Computed values

| Compound | Symmetry | Case | Theory | Remark | ⁴³Ca Fermi contact coupling [MHz] | Anisotropic ⁴³Ca hyperfine constant b (A∥ = a + 2b) [MHz] |
|---|---|---|---|---|---|---|
| α-Al$_2$O$_3$ | R$\bar{3}$c, No. 167 | Ca–Ca defect pair (Ca$_{\mathrm{Al}}$–Ca$_{\mathrm{Al}}$), charge -1, spin 1/2, about C1 symmetry, nucleus: Ca with 6 O at 2.05 to 2.40 Å, part of the defect, 2.22 Å from the atom with the most spin | DFT-HSE06 | the isotropic part lacks core polarization | 5.04 | -0.36 |
| baddeleyite-type HfO$_2$ | - | Ta–Ca defect pair (Ta$_{\mathrm{Hf}}$–Ca$_{\mathrm{Hf}}$), charge -2, spin 1/2, about C1 symmetry, nucleus: Ca with 7 O at 2.21 to 2.42 Å, part of the defect, 3.28 Å from the atom with the most spin | PBEsol on HSE06 geometries | the isotropic part lacks core polarization | -0.08 | -0.12 |